Compound	Case	Functional	Remark	Infrared intensity lost (per cell, as that of one line of the same height) [km/mol]
Q³ α-cristobalite SiO2(101) surface (4.9 SiOH nm⁻²)	loss peak (mostly the O-H stretch of weakly hydrogen-bonded OH bonded to Si; the lower in wavenumber of 2 such) in the infrared difference spectrum (after less before, reacting groups only, field normal to the surface, 20 cm-1 line width) of the step Ru(chd)(CO)3 → Ru(chd)(CO)2* + CO (chd = 1,3-cyclohexadiene), 1.6 nm² cell	r2SCAN+rVV10	not checked against measurements; the product may have lower forms	18
aminated monoclinic HfO2(001), with 3.8 bridging NH2 and 3.8 bridging OH per nm²	loss peak (mostly the scissor of NH2 bonded to two Hf) in the infrared difference spectrum (after less before, reacting groups only, field normal to the surface, 20 cm-1 line width) of the step N-H* + SiMe3(NMe2) → N-SiMe3* + HNMe2, 1.1 nm² cell	r2SCAN+rVV10	not checked against measurements; the product may have lower forms	24